Computed values

Calculations on RbMnNpS4 [#11] with r2SCAN+rVV10 yield a band centre from the Fermi level (filled shells, Np 5f) of -0.95 eV, an electrons per atom (filled shells, S 3p) of 4.6 and a band centre from the Fermi level (filled shells, S 3p) of -2.84 eV.